orthorhombic Pca2₁ HfO2, lattice-matched to the polar phase's (001) plane under -1% biaxial strain, in its own preferred orientation by energy / r2SCAN+rVV10 (remark: not checked against measurements) / energy relative to the polar orthorhombic Pca2_1 film 0.0 meV per formula unit